Within r²SCAN, orthorhombic Cu6La is found to have an electrons per atom (filled shells, La 5d) of 2.7, a band centre from the Fermi level (filled shells, La 5d) of -2.74 eV, an electrons per atom (filled shells, La 4f) of 0.2, a band centre from the Fermi level (filled shells, La 4f) of -2.30 eV, an electrons per atom (filled shells, Cu 3d) of 9.7 and a band centre from the Fermi level (filled shells, Cu 3d) of -2.99 eV. Within r²SCAN, LaSrBa2O4 [P2/m] is found to have an electrons per atom (filled shells, Ba 5p) of 5.8, a band centre from the Fermi level (filled shells, Ba 5p) of -14.22 eV, an electrons per atom (filled shells, La 5d) of 1.4, a band centre from the Fermi level (filled shells, La 5d) of -4.21 eV, an electrons per atom (filled shells, La 4f) of 0.2 and a band centre from the Fermi level (filled shells, La 4f) of -4.16 eV. Within r²SCAN, Nb2MoRu5B2 [P4/mbm] is found to have an electrons per atom (filled shells, B 2p) of 2.4 and a band centre from the Fermi level (filled shells, B 2p) of -4.78 eV. Within r2SCAN+rVV10, C5H5AgO4 [P21] is found to have an electrons per atom (filled shells, O 2p) of 4.6 and a band centre from the valence band top (filled shells, O 2p) of -4.48 eV. GaAu2Ti3 [P4/mmm] was studied in r²SCAN, where its electrons per atom (filled shells, Ti 3d) equals 2.9, its band centre from the Fermi level (filled shells, Ti 3d) equals -1.75 eV, its electrons per atom (filled shells, Au 5d) equals 9.6, its band centre from the Fermi level (filled shells, Au 5d) equals -5.28 eV, its electrons per atom (filled shells, Ga 4s) equals 1.1 and its band centre from the Fermi level (filled shells, Ga 4s) equals -6.95 eV. Within r²SCAN, GaPtNb [P-6m2] is found to have an electrons per atom (filled shells, Ga 4p) of 2.4 and a band centre from the Fermi level (filled shells, Ga 4p) of -3.82 eV. LaScZn2Ga2 [P-3m1] was studied in r²SCAN, where its electrons per atom (filled shells, Zn 3d) equals 9.9, its band centre from the Fermi level (filled shells, Zn 3d) equals -7.49 eV, its electrons per atom (filled shells, Ga 4s) equals 1.3, its band centre from the Fermi level (filled shells, Ga 4s) equals -6.55 eV, its electrons per atom (filled shells, Ga 4p) equals 2.9 and its band centre from the Fermi level (filled shells, Ga 4p) equals -2.20 eV. Within r2SCAN+U, Sr16Ti8O31 [P-1] is found to have an electrons per atom (filled shells, Ti 3d) of 2.0, a band centre from the Fermi level (filled shells, Ti 3d) of -5.81 eV, an electrons per atom (filled shells, O 2p) of 5.2 and a band centre from the Fermi level (filled shells, O 2p) of -4.83 eV. Ca2Cu7In12 [P-3] was studied in r²SCAN, where its electrons per atom (filled shells, Cu 3d) equals 9.7, its band centre from the Fermi level (filled shells, Cu 3d) equals -3.34 eV, its electrons per atom (filled shells, In 5s) equals 1.2, its band centre from the Fermi level (filled shells, In 5s) equals -5.59 eV, its electrons per atom (filled shells, In 5p) equals 2.3 and its band centre from the Fermi level (filled shells, In 5p) equals -3.35 eV. AlAu4Cu [Cmmm] was studied in r²SCAN, where its electrons per atom (filled shells, Cu 3d) equals 9.8, its band centre from the Fermi level (filled shells, Cu 3d) equals -2.34 eV, its electrons per atom (filled shells, Au 5d) equals 9.7, its band centre from the Fermi level (filled shells, Au 5d) equals -4.89 eV, its electrons per atom (filled shells, Al 3p) equals 2.4 and its band centre from the Fermi level (filled shells, Al 3p) equals -4.25 eV. Within r2SCAN+U, Cr4Ba3Na2F20 [P21/c] is found to have an electrons per atom (filled shells, Ba 5p) of 6.0, a band centre from the valence band top (filled shells, Ba 5p) of -10.35 eV, an electrons per atom (filled shells, Cr 3d) of 3.9, a band centre from the valence band top (filled shells, Cr 3d) of -2.11 eV, an electrons per atom (filled shells, F 2p) of 5.7 and a band centre from the valence band top (filled shells, F 2p) of -3.59 eV. Ti4CBi2N [P-3m1] was studied in r²SCAN, where its electrons per atom (filled shells, Ti 3d) equals 2.8, its band centre from the Fermi level (filled shells, Ti 3d) equals -2.40 eV, its electrons per atom (filled shells, C 2p) equals 3.4, its band centre from the Fermi level (filled shells, C 2p) equals -3.64 eV, its electrons per atom (filled shells, Bi 6s) equals 1.7 and its band centre from the Fermi level (filled shells, Bi 6s) equals -11.77 eV. ordered Sn0.125Ge0.875Te [R3m] was studied in r2SCAN+rVV10, where its electrons per atom (filled shells, Te 5s) equals 1.8, its band centre from the valence band top (filled shells, Te 5s) equals -11.73 eV, its electrons per atom (filled shells, Te 5p) equals 4.1 and its band centre from the valence band top (filled shells, Te 5p) equals -3.37 eV. Ga2Ru2LaB [P4/mmm] was studied in r²SCAN, where its electrons per atom (filled shells, Ga 4s) equals 1.1, its band centre from the Fermi level (filled shells, Ga 4s) equals -6.86 eV, its electrons per atom (filled shells, Ga 4p) equals 2.0, its band centre from the Fermi level (filled shells, Ga 4p) equals -2.92 eV, its electrons per atom (filled shells, B 2p) equals 2.2 and its band centre from the Fermi level (filled shells, B 2p) equals -3.74 eV. PdNiLaSbAs [P4/nmm] was studied in r²SCAN, where its electrons per atom (filled shells, La 5d) equals 2.2, its electrons per atom (filled shells, La 4f) equals 0.2, its band centre from the Fermi level (filled shells, La 4f) equals -1.92 eV, its electrons per atom (filled shells, Ni 3d) equals 8.9, its band centre from the Fermi level (filled shells, Ni 3d) equals -2.23 eV and its electrons per atom (filled shells, Pd 4d) equals 9.3. AlZn2AcSi [Imm2] was studied in r²SCAN, where its electrons per atom (filled shells, Al 3p) equals 2.5, its band centre from the Fermi level (filled shells, Al 3p) equals -3.80 eV, its electrons per atom (filled shells, Si 3p) equals 3.2 and its band centre from the Fermi level (filled shells, Si 3p) equals -3.41 eV.